DFT results

formula, space group, functional, remark, ΔHf [eV per atom]
Mg2PI, P3m1, PBEsol, -, -0.66
In2NAs, Pm, LDA, doubtful: it includes the strain energy of another functional's geometry, 0.01